r²SCAN predicts that Bi 4f core-level photoemission in BiSc3S6 in #11 (reference: bismuth, in space group 166) has a binding energy from the valence band top of 157.70 eV, a binding energy shift of 0.70 eV, an initial state part of the shift of 0.19 eV and a screening part of the shift of 0.51 eV.